Simulation summary

We ran r²SCAN+rVV10 on C4H10Hg2O6P2 in P21/c and found that its field gradient Vzz (Hg) is -51.5 ×10²¹ V/m², its field gradient's asymmetry (Hg) is 0.08, its quadrupole coupling size (Hg) is 482 MHz and its highest NQR line (Hg) is 241 MHz.